Simulation summary

According to LDA, a Pb$_\text{Sb}$ center in orthorhombic antimony telluride [Fdd2, #43] (substituted fraction x = 1/12) (remark: doubtful: it includes the strain energy of another functional's geometry) has a ΔE$_{sub}$ of -0.06 eV.
At the rVV10 level, monoclinic Ca$_{2}$MnRe$_{3}$O$_{16}$ [Cm, #8] shows an incompressibility of 24 GPa.
At the HSE06 level, Ge substituting for C (next to 3 V and 3 Zr) in Zr3V2C5 [C2/m] (1 in 15) shows an electronic DOS in a window of about ±0.4 eV centered on the Fermi energy of 0.183 states/eV per atom.
According to B3LYP, trigonal ScGaAlN$_{3}$ [P3m1, #156] has a theoretical maximum gap around the Fermi energy of 2.955 eV and a theoretical highest occupied to lowest unoccupied eigenvalue gap of 2.955 eV.